When SrZnF4(001) grown on Cu3NbS4(100) is calculated with r2SCAN+rVV10 with HSE06 band edges, the VBO (film relative to the substrate) is -4.32 eV and the CBO (film relative to the substrate) is 0.758 eV.